Computed values

We ran HSE06 on r²SCAN geometries on an O atom (bonded to 4 In at 2.09 to 2.42 Å) in amorphous In-Ga-Zn oxide (In:Ga:Zn = 3:2:1) (defect-free, quenched sample 1) (remark: such values missed their lab check; a learned potential made the glass) and found that its ¹⁷O quadrupolar coupling constant C_Q is 3.17 MHz.
When a vacancy of O next to a vacancy of O in rutile GeO2 (space group P42/mnm) (in its lowest form at each charge) is calculated with HSE (remark: the supercell may bias an open shell's anisotropy; a charge isn't stable at this strain; not checked against measurements), the (+1/0) charge transition level above the VBM at -1.5% hydrostatic volume change is 2.954 eV, the defect level E(+1/0) − Ev, (001) biaxial strain of -2% is 2.806 eV and the CTL (+1/0) referenced to the valence band edge at -1% strain, uniaxial loading along [100] is 3.002 eV.